{"compound": "33R-SiC", "space_group": "R3m", "method": "DFT-r2SCAN", "remark": "signs depend on the cell's orientation", "piezoelectric stress coefficient (e15) [C/m²]": 0.02, "piezoelectric stress coefficient (e22) [C/m²]": 0.00, "piezoelectric stress coefficient (e31) [C/m²]": -0.01, "piezoelectric stress coefficient (e33) [C/m²]": 0.06}
{"compound": "rhombohedral Ba1 C4 Mg3 O12", "space_group": "#155", "method": "DFT-r2SCAN", "remark": "signs depend on the cell's orientation", "piezoelectric stress coefficient (e11) [C/m²]": 0.37, "piezoelectric stress coefficient (e14) [C/m²]": -0.18}